{"compound": "glassy SiO2", "system": "one NH3 molecule, saddle-point configuration at one amorphous cell's Si10O10 ring bottleneck, nearest atom 2.48 Å from the center in the gas-free matrix, minimum penetrant–matrix distance H–O 2.11 Å", "method": "r2SCAN+rVV10", "remark": "a learned potential made the glass; a lower path may be missing", "guest harm. vib. freq. (7th highest, glass fixed) [1/cm]": 470, "guest harm. vib. freq. (8th highest, glass fixed) [1/cm]": 430, "guest harm. vib. freq. (9th highest, glass fixed) [1/cm]": 330, "guest harm. vib. freq. (10th highest, glass fixed) [1/cm]": 190, "guest harm. vib. freq. (11th highest, glass fixed) [1/cm]": 180}